crystal & symmetry & functional & remark & alloy formation enthalpy from the P4/mmm parent compounds TiNiAl$_{5}$ and TiPtAl$_{5}$ [meV atom⁻¹] \\
\hline
Ti$_{2}$NiPtAl$_{10}$ & I4/mmm & DFT (LDA) & doubtful: it includes the strain energy of another functional's geometry & 1.472 \\